We ran PBEsol on r2SCAN+rVV10 geometries on a P4mm PbTiO3(001) ferroelectric capacitor with RuO2-terminated SrRuO3(001) top and bottom electrodes in short circuit (17 cation layers, PbO-terminated, -2% biaxial strain, cubic perovskite SrRuO3 strained to match the film, abrupt interfaces, single domain) (remark: the same calculation in r2SCAN+rVV10 missed its lab check; sensitive to spin; carriers spilled into the film in r2SCAN+rVV10, so barriers and fields reflect a pinned band edge, not the interface; includes any change in the interface's bonding) and found that its change in the electron barrier on polarization switching (pointing away from the electrode minus toward it) is 1.54 eV.

We ran PBEsol with a finer k-mesh on r2SCAN+rVV10 geometries on a VN(001)/P4mm-KNbO3(001)/VN(001) capacitor under short-circuit boundary conditions (17 cation planes thick, ending in NbO2, rock-salt VN strained to fit the film, abrupt single-domain model) (remark: the same calculation in r2SCAN+rVV10 missed its lab check; sensitive to the k-mesh; carriers spilled into the film in r2SCAN+rVV10, so barriers and fields reflect a pinned band edge, not the interface; includes any change in the interface's bonding) and found that its change in the electron barrier on polarization switching (pointing away from the electrode minus toward it) is 0.04 eV.

We ran r2SCAN+rVV10 on (0001)-oriented wurtzite AlN between shorted (110)-oriented chromium electrodes (8 cation layers, mismatch taken up by straining the bcc Cr, abrupt interfaces, no domain walls) (remark: this method missed its lab check; includes any change in the interface's bonding) and found that its change in the electron barrier on polarization switching (pointing away from the electrode minus toward it) is -0.83 eV, its change in the electron barrier on polarization switching (pointing away from the electrode minus toward it, scaled to a thick film) is -0.80 eV and its effective screening length is -0.026 Å.

We ran RPBE on r2SCAN+rVV10 geometries on (0001)-oriented wurtzite Al0.67Sc0.33N between shorted (111)-oriented platinum electrodes (thickness 16 cation planes, cation-ordered alloy (zigzag chains of the less abundant cation), fcc-Pt strained in plane to the ferroelectric, atomically sharp interfaces, monodomain) (remark: the same calculation in r2SCAN+rVV10 missed its lab check; includes any change in the interface's bonding) and found that its change in the electron barrier on polarization switching (pointing away from the electrode minus toward it) is -0.31 eV.

When a shorted capacitor of tetragonal (P4mm) PbZr0.5Ti0.5O3 (001) between NbO2-ended SrNbO3(001) electrodes (17 cation planes thick, ending in PbO, ordered alloy, cubic perovskite SrNbO3 strained to fit the film, abrupt single-domain model) is calculated with LDA on r2SCAN+rVV10 geometries (remark: the same calculation in r2SCAN+rVV10 missed its lab check; sensitive to spin; carriers spilled into the film in r2SCAN+rVV10, so barriers and fields reflect a pinned band edge, not the interface; includes any change in the interface's bonding), the change in the electron barrier on polarization switching (pointing away from the electrode minus toward it) is 0.47 eV.

We ran LDA on r2SCAN+rVV10 geometries on a capacitor at V = 0 (film: wurtzite Zn0.67Mg0.33O (0001), both electrodes: TiN (111) with N termination) (8 cation layers, ordered alloy whose minority cations form zigzag chains, rocksalt TiN pseudomorphic to the film, single ferroelectric domain, abrupt junctions) (remark: the same calculation in r2SCAN+rVV10 missed its lab check; the electrode is strained by up to 6.1%; an electrode reconstructed; a band edge is near the Fermi level in r2SCAN+rVV10, so carriers may spill into the film; includes any change in the interface's bonding) and found that its change in the electron barrier on polarization switching (pointing away from the electrode minus toward it) is -0.67 eV.

When a shorted capacitor of wurtzite GaN (0001) between N-ended TaN(111) electrodes (8 cation planes thick, rock-salt TaN strained to fit the film, abrupt single-domain model) is calculated with PBEsol with a finer k-mesh on r2SCAN+rVV10 geometries (remark: the same calculation in r2SCAN+rVV10 missed its lab check; an electrode reconstructed; includes any change in the interface's bonding), the change in the electron barrier on polarization switching (pointing away from the electrode minus toward it) is 0.30 eV.

We ran RPBE on r2SCAN+rVV10 geometries on a short-circuited metal-insulator-metal stack of hexagonal wurtzite AlN(0001) with NbO2-terminated SrNbO3(001) on both sides (film thickness 8 cation planes, cubic perovskite SrNbO3 electrodes strained to the film, sharp interfaces, single domain) (remark: the same calculation in r2SCAN+rVV10 missed its lab check; the electrode is strained by up to 5.7%; an electrode reconstructed; includes any change in the interface's bonding) and found that its change in the electron barrier on polarization switching (pointing away from the electrode minus toward it) is 0.36 eV.

When an orthorhombic (Pca2_1) Hf0.5Zr0.5O2(111) ferroelectric capacitor with Ru(0001) electrodes at zero bias (6 cation planes thick, ordered alloy, hcp Ru strained to fit the film, abrupt single-domain model, polarization counted from cubic fluorite, with Al in place of all the outermost cations and 1/2 O removed for each outermost cation at its top interface, at the bottom electrode) is calculated with PBEsol with a finer k-mesh on r2SCAN+rVV10 geometries (remark: the same calculation in r2SCAN+rVV10 missed its lab check; includes any change in the interface's bonding), the change in the electron barrier on polarization switching (pointing away from the electrode minus toward it) is -0.16 eV.

When a shorted capacitor of polar (Pca21) Hf0.5Zr0.5O2 (001) between W(110) electrodes (8 cation planes thick, ordered alloy, bcc W strained to fit the film, abrupt single-domain model, polarization counted from cubic fluorite, with Ta in place of all the outermost cations and 1/2 O added for each outermost cation at its top interface, at the top electrode) is calculated with PBEsol on r2SCAN+rVV10 geometries (remark: the same calculation in r2SCAN+rVV10 missed its lab check; includes any change in the interface's bonding), the change in the electron barrier on polarization switching (pointing away from the electrode minus toward it) is 0.68 eV.

We ran r2SCAN+rVV10 on a shorted capacitor of wurtzite Al0.75Sc0.25N (0001) between Si-ended CoSi2(111) electrodes (8 cation planes thick, ordered alloy with zigzag chains of the rarer cation, fluorite-type CoSi2 strained to fit the film, abrupt single-domain model) (remark: this method missed its lab check; an electrode reconstructed; includes any change in the interface's bonding) and found that its change in the electron barrier on polarization switching (pointing away from the electrode minus toward it) is -0.48 eV, its change in the electron barrier on polarization switching (pointing away from the electrode minus toward it, scaled to a thick film) is -0.47 eV and its effective screening length is -0.018 Å.

When a capacitor at V = 0 (film: wurtzite Al0.75Sc0.25N (0001), both electrodes: TaN (111) with N termination) (8 cation layers, ordered alloy whose minority cations form zigzag chains, rocksalt TaN pseudomorphic to the film, single ferroelectric domain, abrupt junctions) is calculated with r2SCAN+rVV10 (remark: this method missed its lab check; an electrode reconstructed; includes any change in the interface's bonding), the change in the electron barrier on polarization switching (pointing away from the electrode minus toward it) is -0.47 eV, the change in the electron barrier on polarization switching (pointing away from the electrode minus toward it, scaled to a thick film) is -0.45 eV and the effective screening length is -0.017 Å.